Calculated properties

r2SCAN gives Mg$_2$Au [Pnma] a density of 7.16 g/cm³, an energy above competing phases of -22 meV/atom, a cohesive energy of 2.80 eV/atom and a states at Fermi level of 0.34 per eV per atom.
r2SCAN predicts that RuPtSb4 [Pc] (no spin) has a density of 9.57 g/cm³ and a cohesive energy of 4.08 eV/atom.
r2SCAN+rVV10 gives CsCuO [Cmcm] a density of 4.75 g/cm³ and a cohesive energy of 3.61 eV/atom.
PBEsol gives Sr$_4$NiPd [Pmc2$_1$] a formation energy of -0.21 eV/atom.
a calculation of effective masses (r2SCAN on HSE06's structure, without spin-orbit coupling) predicts that InGa$_2$N$_3$ [Cmc2$_1$] has a mean hole mass of 1.52 mₑ, a density-of-states mass of the electrons of 0.14 mₑ, an electron mass in the lightest direction of 0.14 mₑ, an electron mass in the heaviest direction of 0.15 mₑ, an electrons' distance to the next band at their edge of 2.69 eV and a density-of-states mass of the holes of 2.39 mₑ.
AMSET in r2SCAN with spin-orbit coupling gives SiHI [P21/m] (temperature: 300, carriers: holes, doping: 19) a mobility of holes at 300 K by AMSET of 13 cm²/(V s) and a Seebeck coefficient with 10¹⁹ holes per cm³ at 300 K by AMSET of 362 μV/K.
r2SCAN gives Na$_2$SnGeF$_6$ [R3m] a formation energy of -2.59 eV/atom.
r2SCAN+rVV10 gives K2LaF5 [P4/mmm] a calculated least direct gap of 5.91 eV.
r2SCAN predicts that TlCa$_2$Nb$_3$O$_{10}$ [P2$_1$/c] has a density of 5.42 g/cm³, an energy above competing phases of 8 meV/atom and a cohesive energy of 6.29 eV/atom.
r2SCAN+rVV10 predicts that sodium hydrosulfide [P6$_3$mc] has a lowest optical vibration at Γ of -222 cm⁻¹ and a highest vibration at Γ, with the longitudinal shift of 2680 cm⁻¹.
r2SCAN+rVV10, from the optical spectrum predicts that HgTi2Si2N5 [P-3m1] has a plasma energy of the free electrons of 4.15 eV.
r2SCAN predicts that RbSeO$_2$F [Cc] has a density of 3.87 g/cm³, an energy above competing phases of 5 meV/atom and a cohesive energy of 3.62 eV/atom.
r2SCAN gives Li2YP2 [I4/mmm] a net magnetic moment of 0.00 μB/atom.
r2SCAN gives Th5Ge3 [P63/mcm] a density of 10.29 g/cm³, an energy above competing phases of 58 meV/atom, a cohesive energy of 5.82 eV/atom and a states at Fermi level of 0.56 per eV per atom.
r2SCAN+rVV10 gives Cs$_2$GeSbAs [P-1] (temperature: 300) a lattice thermal conductivity in its best direction at 300 K by the Boltzmann equation in r2SCAN of 1.09 W/(m K), a lattice thermal conductivity in its worst direction at 300 K by the Boltzmann equation in r2SCAN of 0.37 W/(m K), a ratio of the best direction's lattice thermal conductivity to the worst's at 300 K by the Boltzmann equation in r2SCAN of 2.92, a mean lattice thermal conductivity with one isotope of each element at 300 K by the Boltzmann equation in r2SCAN of 0.66 W/(m K), a mean width of the phonons, as a share of their frequency, at 300 K by the Boltzmann equation in r2SCAN of 3.4 % and a share of the lattice thermal conductivity that is tunnelling between modes at 300 K by the Boltzmann equation in r2SCAN of 11 %.
PBEsol predicts that CsK$_2$CuSi$_4$ [Ama2] has a calculated least direct gap of 1.17 eV.
a learned potential, harmonic, on a structure that the potential relaxed and DFT didn't predicts that Rh2SnGe [Pmmn] has a lowest optical phonon at Γ (negative if imaginary) by a learned potential of 48 cm⁻¹, a highest phonon at Γ without the LO shift by a learned potential of 263 cm⁻¹, a lowest phonon among the waves that double the cell (negative if imaginary) by a learned potential of -52 cm⁻¹, a most imaginary phonon (negative, or 0 if there is none) by a learned potential of -52 cm⁻¹ and a top of the phonon spectrum by a learned potential of 286 cm⁻¹.
an optimally tuned hybrid with spin-orbit coupling gives Ga4Al2O9 [P-3c1] a calculated band gap of 6.46 eV.
r2SCAN gives RuBe$_3$ [Pmmn] a reflectance at 58.4 nm by TDDFT of 22.1 %, a reflectance at 30.4 nm by TDDFT of 0.59 %, a depth of absorption at 58.4 nm by TDDFT of 9.4 nm and a depth of absorption at 30.4 nm by TDDFT of 32.1 nm.
r2SCAN+rVV10 predicts that LaPdSnH2 [P63/mmc, #194] has a highest plasma frequency of 5.38 eV and a ratio of the highest to the middle plasma frequency of 1.5.
r2SCAN+rVV10 gives TlNbCl$_6$ [C2/c] a lowest optical vibration of 21 cm⁻¹ and a highest vibration at Γ, with the longitudinal shift of 383 cm⁻¹.
r2SCAN, of the electrons alone, at long wavelengths predicts that MoPoTe [Pnma] has a refractive index of 3.943 and a birefringence of 1.592.
r2SCAN+rVV10 gives FeAuSe$_2$ [I-42d] (remark: the magnetic order is undecided) a largest atomic moment of 3.38 μB and a magnetisation of 0.00 T.
HSE06 predicts that PbGa2O4 [Ama2] has a calculated band gap of 4.79 eV.
r2SCAN gives B1 titanium monoxide a net magnetic moment of 0.00 μB/atom.
PBE predicts that CsAu$_3$ [P6/mmm] has a volume of 34.5 Å³/atom.
evGW0 predicts that KLiZnS2 [I-4m2] has a calculated band gap of 4.60 eV.
r2SCAN gives HgGaF$_4$ [P-1] an energy above competing phases of 37 meV/atom.
r2SCAN gives PbB$_2$O$_3$F$_2$ [P31m] a largest coupling of a longitudinal thickness vibration of 21.2 %, a largest longitudinal piezoelectric strain coefficient of 15.5 pC/N, a largest longitudinal piezoelectric stress coefficient of 1.63 C/m², a largest transverse coefficient e31,f of a clamped film of 1.08 C/m², a largest longitudinal piezoelectric voltage coefficient of 117.8 mV m/N and a largest harvesting figure e31,f²/ε of 9.4 GPa.
PBEsol gives CaLaIn$_2$ [I4/mmm] a logarithmic mean energy of the phonons that couple of 10.1 meV and a product of λ and the phonons' mean square energy of 47 meV².
r2SCAN+rVV10 predicts that RbGaBr$_4$ [Pnma] has a volume of 34.9 Å³/atom.
Boltzmann equation in PET-MAD, on a structure that the potential relaxed and DFT didn't gives Na3AuTe2 [R-3c, #167] (temperature: 300) a share of the lattice thermal conductivity that is tunnelling between modes at 300 K by the Boltzmann equation in a learned potential of 10 %, a share of the heat-carrying phonons' scattering that is by four-phonon collisions at 300 K by the Boltzmann equation in a learned potential of 15 % and a free path beyond which half of the heat is carried at 300 K by the Boltzmann equation in a learned potential of 24.6 nm.